CMn6N2 [P-31m, trigonal], at 10 GPa; r²SCAN; density of states N(E) averaged over approximately EF ± 0.2 eV: 0.488 states/eV per atom; spin polarization near the Fermi level: 4.37 %; highest spin magnetic moment among all atomic sites: 2.377 μB